Calculated properties

formula	case	theory	remark	result
NiSi (MnP-type), (111) twin boundary, Mn on Si site	one impurity atom per 1.14 nm²	RPBE	not checked against measurements	energy of the solute at its most stable segregation site minus that on a substitutional site in bulk NiSi -0.03 eV
initially bare In0.5Ga0.5As(110), after adsorbing 5.5 Cl per nm²	reaction Cl(g) → Cl(surface), 1.46 nm² cell	rev-vdW-DF2//r2SCAN+rVV10	r2SCAN+rVV10 missed its lab check on metals; a rebuilt layer, which a real surface needn't reach; the alloy is an ordered stand-in	mean ΔE_rxn from zero up to this coverage -3.18 eV
α-cristobalite SiO2(101) with 4.9 single silanols per nm²	band of the Si-O stretch of OH bonded to Hf and Si (one mode per cell) at the reacting site after the step O-H* + Hf(OMe)4 → O-Hf(OMe)3* + MeOH, 1.6 nm² cell	rev-vdW-DF2	the product may have lower forms	mean bond distance of the stretching bonds 1.678 Å
interstitial carbon near the 4H-SiC(11-20)/SiO2 interface	6.3 Å into 4H-SiC from interface 2, bonded to 1 C + 2 Si at charge +2 and to 1 C + 3 Si at charge -2	TASK	one site in one model; shallow levels aren't counted	thermodynamically stable charge state with EF at the 4H-SiC valence band maximum 2 e; equilibrium charge state at EF = EC in 4H-SiC -2 e
tin-doped HfO2, antipolar orthorhombic phase (Pbca), dopant concentration 6.25% of cation sites	epitaxial constraint: polar phase (001), biaxial strain -2%, orientation of lowest energy for this phase, 1 SQS, Hf30Sn2O64	DFT (PBEsol)	not checked against measurements	short lattice constant of the pseudocubic cell 4.917 Å; intermediate-length cell edge in the pseudocubic setting 5.129 Å; longest pseudocubic lattice parameter 5.222 Å
H-saturated Si(100)-2×1 (two H per dimer, one on each Si)	reaction Si-H* + InMe2(dmp) → Si-InMe(dmp)* + CH4 (ligand exchange on a hydrogen-ended surface; dmp = 3-dimethylaminopropyl), 1.18 nm² surface cell	HSE06-D3(BJ)//r2SCAN+rVV10 with a ωB97M-V cluster correction	not checked against measurements; includes a rearrangement after desorption	effective barrier with desorption included (largest climb from any state to a later one along the reaction path) 1.58 eV
fluorinated (0001)-oriented alpha-phase Al2O3, fluorine areal density 10.2×10¹⁴ cm⁻²	ligand transfer F* + SiHCl(CH3)2 → H* + SiFCl(CH3)2, which hands H to a top Al atom (originally bonded to 2 O and 2 F), surface unit cell of 1.37 nm²	RPBE//r2SCAN+rVV10	not checked against measurements; the starting site has a lower form	adsorption energy of the unreacted molecule (negative = exothermic) 0.22 eV; energy change of reaction, separated reactants to products after desorption 0.27 eV; ΔE from separated reactants to adsorbed products, prior to desorption 0.54 eV; desorption energy of the volatile product -0.27 eV
hydroxylated monoclinic HfO2(-111), with 2.3 terminal OH and 2.3 bridging OH per nm²	surface Hf atom (bonded to 6 O, and to N of the adsorbate; 1.5 Å below the adsorbate-free surface's top heavy atom; one of 2 alike) beside the adsorbed product of the step O-Hf(NEtMe)3* + O → O-Hf(NEtMe)2(NMeCHMe)* + OH (earlier: Hf(NEtMe)4 binds at O-H and loses NEtMe as HNEtMe), coverage 0.76 per nm²	r2SCAN on r2SCAN+rVV10 geometries	the product may have lower forms	ground-state q_Bader(Hf) 2.65 e; ground-state μ_spin(Hf) 0.00 Bohr magnetons